crystal, symmetry, method, average DOS within approximately ±0.4 eV of the Fermi level [states/eV per atom]
molybdenum phosphide (MoP), "P6_3/mmc, no. 194", LAK, 0.380